Calculated properties

evGW0@r2SCAN gives Ag2ZnSiTe4 (space group I-4, #82) a computed band gap of 1.61 eV. r2SCAN gives In4PNSb2 (space group R3m, #160) (remark: without LO-TO splitting) a highest zone-center phonon of 512 cm-1. r2SCAN gives ordered Mg0.75Zn0.25Se (space group Amm2, #38) (remark: without LO-TO splitting) a highest zone-center phonon of 325 cm-1. PET-OMAD-S (machine-learned potential) gives Al2H5F (space group C2, #5) a volume of 8.8 Å³/atom. r2SCAN predicts that lithium zinc indium oxide (LiZn2InO4) (space group I-42m, #121) has a hole mass (harmonic mean over directions) of 0.721 m_e. HLE16 gives calcium tin sulfide (CaSnS2) (space group P4/mmm, #123) a hole mass (harmonic mean over directions) of 0.097 m_e. PBEsol predicts that Mg2Cd3S4Se (space group R3m, #160) has a bulk modulus of 57 GPa. PBEsol predicts that lead titanium oxide (PbTi2O5) (space group Pmmn, #59) (P = 1.5 GPa) has a volume of 12.9 Å³/atom. Experiment gives Sr3Al2O6 (Pa-3) a formation enthalpy of -3544.7 kJ/mol, or -3.3398 eV/atom (298 K). r2SCAN+rVV10 gives Sr3Al2O6 (space group I4/mmm) a formation energy of -3.24 eV/atom. r2SCAN predicts that the Mg-Pt-Co-Ni compound Mg3Pt6CoNi2 (space group C2/m, #12) has a mean distance from Ni to its 12 nearest neighbours of 2.723 Å and a mean distance from Co to its 12 nearest neighbours of 2.734 Å. HSE06 predicts that Cs2Sn2Br5I (space group Amm2) has an electron effective mass of 0.19 m_e. HSE06 predicts that Si2CGe (space group Pmn21, #31) ([010] axis strained uniaxially by -1.2%) has a computed band gap of 0.00 eV. PET-OMat-S (machine-learned potential) gives vanadium platinum silicide (V2PtSi2) (space group Immm, #71) a lowest optical phonon at the zone centre (negative if imaginary) of 128.7 cm⁻¹. PBEsol gives InAl3N2As2 (space group P3m1, #156) (+0.5% isotropic strain within the (11-20) plane) a lattice constant a of 3.654 Å, a lattice constant c of 12.19 Å, a density of 4.422 g/cm³, a mean distance to the nearest neighbour of 2.162 Å, a shortest distance from N to its first shell of neighbours of 1.882 Å and a longest distance from N to its first shell of neighbours of 2.185 Å. r2SCAN predicts that Ta4NbCN4 (space group P3m1, #156) has a formation energy of -1.14 eV/atom. PBEsol+SOC predicts that the Sc-Hf-Zr compound ScHfZr2 (space group P4/mmm, #123) has a formation energy of 0.03 eV/atom. r2SCAN+SOC predicts that hexagonal La2O3 (space group P-3m1) (-1.5% uniaxial strain along [1-100]) has an energy relative to the unstrained cell of 1.072 meV/atom and a uniaxial stress, positive in tension of -1.403 GPa. r2SCAN+rVV10 gives ZrWSSe3 (space group P3m1, #156) (remark: without LO-TO splitting) a highest zone-center phonon of 367 cm-1. SOGGA11 gives potassium gold selenide (K3AuSe2) (space group R-3c, #167) (remark: doubtful: it includes the strain energy of another functional's geometry) a formation energy of -0.76 eV/atom. mBEEF predicts that the Hf-Cr-Ag compound HfCrAg (space group P4/nmm, #129) (at the lattice parameters of HfNbAg) has a density of states within about 0.2 eV of the Fermi level of 0.809 states/eV per atom. HSE06 gives K3YV2O8 (space group P-3m1) (on the lattice of K3ScV2O8) a mean distance to the nearest neighbour of 1.927 Å and a mean distance from the Y site to its 6 nearest neighbours of 2.213 Å. PBEsol gives HfW2SiC4 (space group P3m1, #156) a volume of 12.9 Å³/atom. SevenNet-l3i5 (machine-learned potential) gives sodium lanthanum tin oxide (NaLaSn2O6) (space group R3, #146) a volume of 13.3 Å³/atom. WC gives the Ba-Ca-Au-Ag compound BaCaAuAg (space group F-43m, #216) a density of states within about 0.2 eV of the Fermi level of 0.688 states/eV per atom and a mean Fermi velocity of 5.044 10⁵ m/s.